First-principles data

A neutral hafnium-on-platinum antisite in HfTiPtS$_6$ (space group P3m1, No. 156) (36-atom supercell, referenced to the pure elements) was studied in rVV10, where its energy of formation equals -2.95 eV. Within DFT (PBEsol), a neutral As vacancy (site 3 of 3) in InGa5As3Sb3 (space group Pmm2) (24-atom cell, from the pure elements) is found to have an energy of formation of 2.76 eV. A neutral oxygen vacancy (next to 1 Ge and 1 Si) in GeSiO$_4$ (space group P222$_1$, No. 17) (24-atom supercell, referenced to the pure elements) was studied in MACE-MPA-0 (machine-learned potential), where its energy of formation equals 4.40 eV. Within MACE-MPA-0 (machine-learned potential), a neutral niobium-on-tungsten antisite in Nb$_2$WSi$_3$C$_6$ (space group P3m1, No. 156) (48-atom supercell, referenced to the pure elements) is found to have an energy of formation of -0.84 eV. The neutral fluorine interstitial in Sn$_2$PtSe$_6$ (space group P$\bar{3}$1m, No. 162) (27-atom supercell, referenced to the pure elements) was studied in SevenNet-l3i5 (machine-learned potential) (remark: doubtful: it includes the strain energy of another functional's geometry), where its energy of formation equals -1.64 eV. Within DFT-LDA, a neutral molybdenum vacancy in WMoAl$_2$ (space group P4mm, No. 99) (32-atom supercell, referenced to the pure elements) (remark: doubtful: it includes the strain energy of another functional's geometry) is found to have an energy of formation of 3.29 eV. A neutral cobalt-on-indium antisite (next to 1 Co, 4 Hf, 5 In and 2 Zr) in Hf$_2$Zr$_2$Co$_2$In$_5$ (space group P2/m, No. 10) (33-atom supercell, referenced to the pure elements) was studied in r2SCAN meta-GGA (remark: doubtful: the cells may be in different spin or electronic states, so their differences needn't come from the stated change), where its energy of formation equals 1.23 eV. Within r2SCAN+D3(BJ)-ATM, a neutral platinum vacancy (site 3 of 4) in Pt$_4$S$_4$Se$_3$Te (space group Pm, No. 6) (24-atom supercell, referenced to the pure elements) (remark: doubtful: it includes the strain energy of another functional's geometry) is found to have an energy of formation of 2.72 eV. A neutral germanium vacancy in Ga$_2$GeBi (space group I$\bar{4}$2d, No. 122) (32-atom supercell, referenced to the pure elements) was studied in HSE06 hybrid DFT (remark: doubtful: it includes the strain energy of another functional's geometry), where its energy of formation equals 1.66 eV. Within r2SCAN+SOC, a neutral Zr vacancy (17-fold site) in Zr5Sn3C (space group P63/mcm) (36-atom cell, from the pure elements) (remark: doubtful: it includes the strain energy of another functional's geometry) is found to have an energy of formation of 4.14 eV. A neutral Ti vacancy in TiAl2 (space group Pmmn) (24-atom cell, Al-rich) was studied in TPSS (remark: doubtful: it includes the strain energy of another functional's geometry), where its energy of formation equals 1.84 eV. A neutral lanthanum vacancy in LaZrGe (space group P4/nmm, No. 129) (24-atom supercell, referenced to the pure elements) was studied in r2SCAN meta-GGA, where its energy of formation equals 2.91 eV. A neutral boron vacancy in Na$_3$BS$_3$ (space group C2/c, No. 15) (28-atom supercell, referenced to the pure elements) was studied in DFT (PBEsol), where its energy of formation equals 2.63 eV. Within r2SCAN meta-GGA, a neutral oxygen vacancy (site 7 of 8) in HfTa$_2$TiO$_8$ (space group Cm, No. 8) (36-atom supercell, referenced to the pure elements) is found to have an energy of formation of 6.26 eV. Within r2SCAN+D3(BJ), a neutral Hf interstitial in HfVBr6 (space group P-31m) (24-atom cell, from the pure elements) is found to have an energy of formation of 2.20 eV. A neutral tantalum vacancy in Ta$_2$Rh$_3$Ni$_3$ (space group Pmmm, No. 47) (32-atom supercell, referenced to the pure elements) was studied in PET-OMat-S (machine-learned potential), where its energy of formation equals 3.47 eV. Within PET-MAD-S 1.6 (machine-learned potential), a neutral lanthanum vacancy in LaCo$_2$Zn$_5$ (space group Immm, No. 71) (32-atom supercell, referenced to the pure elements) is found to have an energy of formation of 4.15 eV. Within DFT-LDA, a neutral sulfur vacancy (site 2 of 5) in Ga$_8$Se$_3$S$_5$ (space group P1, No. 1) (32-atom supercell, referenced to the pure elements) (remark: doubtful: it includes the strain energy of another functional's geometry) is found to have an energy of formation of 3.33 eV. A neutral tantalum-on-molybdenum antisite (next to 4 Mo and 4 Nb) in TaNbMo$_2$ (space group Pmmm, No. 47) (32-atom supercell, referenced to the pure elements) was studied in PET-MAD-S 1.6 (machine-learned potential), where its energy of formation equals -0.09 eV. A neutral nickel vacancy (next to 8 Al, 1 Ir and 5 Ni) in IrPt$_2$Ni$_3$Al$_6$ (space group P4mm, No. 99) (48-atom supercell, referenced to the pure elements) was studied in DFT (PBEsol), where its energy of formation equals 1.12 eV. Within r2SCAN meta-GGA, a neutral zirconium vacancy (next to 4 C and 2 N) in HfZr$_3$CN$_3$ (space group P4mm, No. 99) (32-atom supercell, referenced to the pure elements) is found to have an energy of formation of 5.35 eV. Within r2SCAN meta-GGA, a neutral iron-on-germanium antisite (6-fold site) in CuFe$_2$Ge$_2$ (space group Pmma, No. 51) (30-atom supercell, referenced to the pure elements) (remark: doubtful) is found to have an energy of formation of 0.52 eV. A neutral Mg vacancy in MgY4AuZn2 (space group R-3m) (32-atom cell, from the pure elements) was studied in HSE06 hybrid DFT (remark: doubtful: it includes the strain energy of another functional's geometry), where its energy of formation equals 1.28 eV. Within r2SCAN meta-GGA, a neutral hafnium vacancy in Hf$_6$NO (space group R$\bar{3}$, No. 148) (32-atom supercell, referenced to the pure elements) is found to have an energy of formation of 3.56 eV.